Simulation summary

At the DFT-PBEsol level, ordered Ga₀.₇₅Al₀.₂₅P₀.₂₅As₀.₇₅ [R3m] (+2% equibiaxial strain in (0001)) shows an electron band mass of 0.05 m₀.
According to DFT-PBEsol, ordered Ga₀.₅Al₀.₅N [P3m1] (+1% equibiaxial strain in (0001)) has an electron band mass of 0.23 m₀.
At the GFN1-xTB (tight binding) level, ordered Sn₀.₅Ge₀.₅Si₂N₄ [Pm] (+1.6% equibiaxial strain in (001)) shows an electron band mass of 1.38 m₀.
At the r2SCAN+D4 level, La₂MgO₄ [I4/mmm] (+1.5% [110]/[001] shear strain) shows an electron band mass of 0.55 m₀.
At the DFT-PBEsol level, TiHfMgSrO₆ [Pmmm] shows an electron band mass of 0.42 m₀.
At the DFT-PBE level, Al₃YB₂N₆ [P3m1] shows an electron band mass of 1.57 m₀.
According to LAK, HfSn₂GeN₄ [Cm] has an electron band mass of 0.52 m₀.
According to DFT-PBEsol, AlGa₂N₃ [P3m1] (+2% equibiaxial strain in (112̄0)) has an electron band mass of 0.20 m₀.
According to PBE+U, CaTa2O6 [P42/mnm] has an electron band mass of 2.33 m₀.
According to DFT-r2SCAN, ordered Mg₀.₅Zn₀.₅O [P3m1] has an electron band mass of 0.28 m₀.
According to DFT-PBEsol, YLaO₃ [P3m1] has an electron band mass of 1.18 m₀.
According to mBJ, ordered Ge₀.₅Si₀.₅O₂ [Cmmm] (-1% equibiaxial strain in (001)) has an electron band mass of 0.39 m₀.
According to DFT-PBE, LiC [Immm] has an electron band mass of 0.61 m₀.
According to DFT-PBEsol, Ba₃O₂Te [I4/mmm] has an electron band mass of 0.30 m₀.
According to DFT-PBE, fluorite-type MgF₂ [Fm3̄m] has an electron band mass of 0.49 m₀.
According to PBE+D3, ordered AlP₀.₂₅Sb₀.₇₅ [Pmm2] (+1% equibiaxial strain in (001)) has an electron band mass of 0.19 m₀.